At the r2SCAN level, HfTa2CN2 (Immm) shows an electrical resistivity at 300 K of 26.0 uOhm cm. At the r2SCAN level, CdHgTe2 (Pmn21) (remark: without LO-TO splitting) shows a top zone-centre optical mode of 147 cm⁻¹. At the PET-OMat-S (machine-learned potential) level, WNiIrRh (I-4m2) shows a second-order elastic constant C44 of 166.8 GPa, a Poisson's ratio (Voigt–Reuss–Hill average) of 0.296, a vL (polycrystal) of 5.393 km/s, an aggregate shear-wave velocity VS of 2.902 km/s and a Debye temperature from elastic constants of 401.8 K. At the rVV10 level, Al2Te2BrI (P1) shows a lattice parameter a of 4.129 Å, a length of lattice vector b of 6.625 Å, a c of 8.142 Å, a volumetric mass density of 3.992 g/cm³, a mean nearest-neighbour (NN) spacing of 2.508 Å and a mean shortest distance from Br to any other atom of 2.305 Å. According to HSE06, Rb5CuO2Te (P4/mmm) has a theoretical bandgap of 2.15 eV. At the PBEsol level, Ca4SeTe3 (R3m) shows a lowest optical phonon frequency at Γ (imaginary shown as negative) of 11.71 cm⁻¹. According to PBEsol, Sn2GeSiO8 (Cmmm) has a bulk modulus K of 226 GPa. At the LDA level, RbSc2Br7 (Cmmm) shows a theoretical minimum direct band gap of 1.725 eV. At the MACE-MPA-0 (machine-learned potential) level, Ni2Cu3 (C2/m) shows a bulk modulus K of 152 GPa. According to LDA, CrGe2 (I4/mmm) has a Debye temperature from elastic constants of 553.6 K. At the LDA level, RhPt3 (P4/mmm) (remark: doubtful) shows an average Fermi velocity of 3.281 10⁵ m/s. According to SevenNet-0 (machine-learned potential), Ba2SrCaTe4 (Cmmm) has a formation energy per atom of -1.75 eV per atom. At the r²SCAN0 level, Lu2In2Se5S (Cm) shows a theoretical bandgap of 2.13 eV. At the r2SCAN level, MnCo3Ga4 (P4/mmm) (ε_[001] = +3%, uniaxial) shows a net spin moment of 0.56 μB per atom. At the optB86b-vdW level, AcLaTl2Se4 (P2/m) (remark: doubtful) shows an electron band mass of 1.19 mₑ. At the SevenNet-l3i5+D3(BJ) (machine-learned potential) level, Ca4MgTe3S2 (Imm2) shows a cell volume per atom of 26.6 Å³ per atom. At the LAK level, WNbMo3 (R3m) shows a cell volume per atom of 16.8 Å³ per atom. According to PBEsol, Ruddlesden-Popper Sr2MnO4 (-1.2% biaxial strain parallel to (100)) (remark: not the ground state) has a theoretical bandgap of 0.00 eV. At the HISS+SOC level, LaPdSi (P-6m2) (ε_[1-100] = -2.4%, uniaxial) shows a theoretical bandgap of 0.00 eV. According to PET-OMAD-S (machine-learned potential), BaAu2Sn2 (I4/mmm) (remark: without LO-TO splitting) has a top zone-centre optical mode of 143 cm⁻¹. At the HSE06+D3(BJ) level, Cu2Bi2O2SSe (P4mm) (ε_[001] = -2.4%, uniaxial) shows a lowest optical phonon frequency at Γ (imaginary shown as negative) of 60.08 cm⁻¹. According to r2SCAN, Ta2O5 (Cmmm) (+1.6% biaxial strain parallel to (010)) has an average high-frequency dielectric constant of 4.981 and a mean long-wavelength refractive index of 2.232. When unstrained Ta2O5 (phase not stated) is measured, the electronic permittivity is 4.84 (from refractive index squared) and the refractive index is 2.28 (at 400 nm). According to rVV10, BeSe (P4/nmm) (-1% uniaxial strain along [100]) has a cell volume per atom of 18.8 Å³ per atom. According to PBEsol, Zn3HgW2O8 (P1) (ε_[001] = -1.2%, uniaxial) has an εs of 20.8. At the r2SCAN level, ZnPdCuSn (I-4m2) (remark: without LO-TO splitting) shows a top zone-centre optical mode of 186 cm⁻¹. According to MACE-MPA-0 (machine-learned potential), Mg4Au4GaSn3 (P-43m) has a cell volume per atom of 22.4 Å³ per atom. At the MS2 level, MoCuAl2 (P4/mmm) shows a formation energy per atom of -0.24 eV per atom. At the PBEsol level, Al2S2Se (Cc) shows an εs of 9.1. At the AK13 level, AgCuMgSnTe4 (I-4) (ε_[001] = -2%, uniaxial) shows a theoretical minimum direct band gap of 0.670 eV. According to PBEsol, Zn3Ga5 (R-3m) has a formation energy per atom of 0.05 eV per atom. At the r2SCAN level, CuHf2As3 (P-4m2) shows a near-Fermi-level density of states (DOS, window half-width ≈ 0.2 eV) of 0.334 states/eV per atom. At the PET-OMAD-S (machine-learned potential) level, TiNi2 (Fd-3m) shows a lowest optical phonon frequency at Γ (imaginary shown as negative) of 35.44 cm⁻¹.